mBEEF predicts that Ca$_2$Zr$_3$O$_8$ (calcium zirconium oxide) (No. 12) has a mean electron mass of 1.17 electron masses.
DFT-PBEsol predicts that KLiTe (potassium lithium telluride) (No. 62) has a mean electron mass of 0.23 electron masses.
DFT-r2SCAN gives MgWN$_2$ (magnesium tungsten nitride) (No. 186) a mean electron mass of 0.49 electron masses.
DFT-PBEsol gives AuGeTaO$_5$ (No. 15) a mean electron mass of 0.63 electron masses.
rMGGAC gives NaLi$_3$Se$_2$ (sodium lithium selenide) (No. 115) (remark: doubtful) a mean electron mass of 0.43 electron masses.
r²SCAN+rVV10 predicts that Bi2STeI2 (P3m1) has a mean electron mass of 1.34 electron masses.
DFT-r2SCAN predicts that ZrTiSn2C4 (P3m1) has a mean electron mass of 0.52 electron masses.
DFT-r2SCAN predicts that KYLuF$_7$ (potassium yttrium lutetium fluoride) (No. 38) has a mean electron mass of 0.59 electron masses.
DFT-PBEsol predicts that AlIn$_5$As$_3$P$_3$ (No. 156) (remark: doubtful: the gap is so narrow that the bands may be inverted) has a mean electron mass of 0.03 electron masses.
GAM predicts that Ga$_4$SiGeS$_2$ (No. 82) has a mean electron mass of 0.08 electron masses.
DFT-PBEsol gives RbY$_2$TlSe$_4$ (rubidium yttrium thallium selenide) (No. 187) a mean electron mass of 0.65 electron masses.
DFT-PBEsol gives Ga$_5$PAs$_4$ (No. 44) a mean electron mass of 0.04 electron masses.
DFT-r2SCAN gives Sc$_2$ZnHfO$_6$ (scandium zinc hafnium oxide) (No. 146) a mean electron mass of 1.57 electron masses.
rVV10 predicts that RbTaOI2Br2 (C2, monoclinic) has a mean electron mass of 1.03 electron masses.
DFT-r2SCAN predicts that AgSrPO$_4$ (No. 82) has a mean electron mass of 0.56 electron masses.
DFT-PBEsol gives scandium oxysulfide (Sc$_2$O$_2$S) (No. 164) a mean electron mass of 0.78 electron masses.